Q: What does DFT-HSE06 give for NbAgCu4 (F-43m) (constrained to the NbRuCu4 lattice)?
A: The average DOS within approximately ±0.2 eV of the Fermi level is 0.294 states/eV per atom.

Task: estimate the MACE-MPA-0 (machine-learned potential) result for Na2PbGeCl6 (R3) (remark: without LO-TO splitting).
Answer: ω_max(Γ) 250 cm^-1

Q: What does DFT-PBEsol give for Fe3Ir4Ga (P4/mmm)?
A: The formation energy from the elements is -0.04 eV/atom.

Task: estimate the DFT-r2SCAN result for In4AlN2P3 (R3m).
Answer: theoretical density 4.966 g/cc, nearest-neighbor distance averaged over all atoms 2.245 Å, unit-cell parameter a 3.850 Å, cell length c 47.46 Å and ⟨dNN⟩ (P site, 4-fold coordination) 2.460 Å

Task: estimate the DFT-HSE06 result for BeHF (I212121).
Answer: volume per atom 11.0 Å3/atom

Q: What does Stillinger-Weber (force field) give for Hg5S3SeTe (R3m)?
A: The lowest zone-center optical phonon frequency (negative if imaginary) is 26.48 cm^-1.

Q: What does DFT (LDA) give for CrCu5 (Cmmm) (remark: not the ground state; doubtful: it includes the strain energy of another functional's geometry)?
A: The formation energy from the elements is 0.26 eV/atom.

Task: estimate the WC result for CaMgTe2 (R-3m).
Answer: computed electronic band gap 1.63 eV

Task: estimate the DFT-HSE06 result for FeGe3Se2Te2 (Cm) (remark: not the ground state; doubtful: it relaxed to a cell whose proportions differ from the given one's by over 8%).
Answer: volume per atom 24.8 Å3/atom

Task: estimate the DFT-HSE06 result for NbTiSi4 (C2/m).
Answer: lowest zone-center optical phonon frequency (negative if imaginary) 171.0 cm^-1

Q: What does BLYP give for IrAgIn2 (Pmmm)?
A: The average DOS within approximately ±0.2 eV of the Fermi level is 0.339 states/eV per atom and the mean magnitude of the group velocity on the Fermi surface is 7.919 10⁵ m/s.

Task: estimate the r2SCAN+rVV10 result for Hf2TiTe6 (C2/m).
Answer: unit-cell parameter a 15.10 Å, cell parameter along the b axis 3.906 Å, cell length c 9.544 Å, theoretical density 7.270 g/cc, nearest-neighbor distance averaged over all atoms 2.826 Å and conventional-cell β 108.2 deg

Q: What does DFT-HSE06 give for NiCu (I41/amd) (constrained to the AuCu lattice)?
A: The computed electronic band gap is 0.00 eV.

Q: What does DFT (LDA) give for HgMn3S2Te2 (R3m) (remark: not the ground state)?
A: The formation energy from the elements is -0.15 eV/atom.

Q: What does PET-MAD-S 1.6 (machine-learned potential) give for SrBe2As2 (I4/mmm)?
A: The single-crystal elastic constant C44 is 22.74 GPa, the νH is 0.257, the isotropic aggregate VP is 4.972 km/s, the vt (polycrystal) is 2.845 km/s and the θD from elastic constants is 355.4 K.

Task: estimate the DFT-PBEsol result for ScAlN2 (R3m).
Answer: lowest zone-center optical phonon frequency (negative if imaginary) 70.74 cm^-1, average high-frequency dielectric constant 5.993, static refractive index n(0) averaged over directions 2.448 and double refraction (ne − no) -0.077